Calculated properties

crystal; system; theory; remark; log10 of the uptake rate on Ru(0001) over that on SiOCH (150 °C); log10 of the uptake rate on Ru(0001) over that on SiOCH (250 °C); log10 of the uptake rate on Ru(0001) over that on SiOCH (350 °C)
Ru(0001) (bare) versus SiOCH, represented by methylated amorphous SiO₂ with 2.8 Si–CH₃ and 1.4 OH per nm²; "initial uptake of RuO4 after the inhibitor N,N-dimethylaniline (100 Pa; a full layer wherever it stays), gas-phase precursor at a pressure of 10 Pa"; transition-state theory on rev-vdW-DF2//r2SCAN+rVV10 (no better than guessing on published processes); "this method missed its lab check on sticking probabilities; first steps on ideal surfaces, not a film's selectivity; one patch of a glass that a learned potential made; the slab may have a lower form; this approach missed its lab check on selectivity; uptake on Ru(0001) may be too high; uptake on SiOCH may be too low"; 13.8; 11.9; 10.6